Calculations on Sr4PbTe5 (I4/mmm) with r2SCAN meta-GGA yield a mean atomic volume of 37.2 Å^3/atom.

Calculations on the (110) face of Cr4SnS8 (F-43m) (10.6 Å thin film) with r2SCAN meta-GGA yield an average DOS within approximately ±0.2 eV of the Fermi level of 0.225 states/eV per atom, a spin polarization around the Fermi energy of 99.89 % and a largest atomic spin magnetic moment of 2.900 μB.

Calculations on La3Al2I2 (P-1) with DFT (PBEsol) yield an average DOS within approximately ±0.4 eV of the Fermi level of 0.656 states/eV per atom.

With r2SCAN meta-GGA, we obtain for the (100) face of HfTiNi2Si2 (Pmn2_1) (7.4 Å thin film) a γ_surf of 2.66 J m-2.